Computed values

r²SCAN gives Al3Sc (L12, Cu3Au structure type), Σ5 (210)[001] symmetric tilt GB, Si on Al site (area per solute atom of 1.12 nm²) (remark: not checked against measurements) an energy of the solute at its most stable segregation site minus that on a substitutional site in bulk Al3Sc of -0.52 eV.